Computed values

Ag in Fm-3m, tensile axis ∥ [100], all other σ_ij = 0 | r²SCAN | length of the most stretched Ag–Ag bond at 0% tensile strain: 2.903 Å | length of the most stretched Ag–Ag bond at 1% tensile strain: 2.912 Å | length of the most stretched Ag–Ag bond at 2.5% tensile strain: 2.925 Å | length of the most stretched Ag–Ag bond at 5% tensile strain: 2.950 Å | length of the most stretched Ag–Ag bond at 7.5% tensile strain: 2.977 Å | length of the most stretched Ag–Ag bond at 10% tensile strain: 3.006 Å